First-principles data

* ScMgPd2Ga2 (space group P-3m1), (10-11) face, terminated by half a layer of Sc, with Ga beneath: r2SCAN γ_surf 1.36 J/m^2
* Gd6IrO12 (space group R-3), (10-11) surface, ending in O over O and Gd: r2SCAN Gd magnetic moment (topmost sites, within atomic spheres) 6.74 Bohr magnetons, Ir magnetic moment (topmost sites, within atomic spheres) 1.14 Bohr magnetons
* ordered In0.75Al0.25Sb (space group P-43m), oxygen on the antimony site: r2SCAN+rVV10 with HSE06 band edges ε(−/+) − Ev 0.25 eV, Ec − ε(−/+) 0.58 eV
* monoclinic HfO2, aluminum–nitrogen defect pair (Al_Hf–N_O): PBE0 (remark: Al_Hf–N_O(+4) has rearranged away from the named sites) binding energy for Al_Hf^{0} + N_O^{4+} ⇌ (Al_Hf-N_O)^{4+} (energy cost of separating the pair) 3.24 eV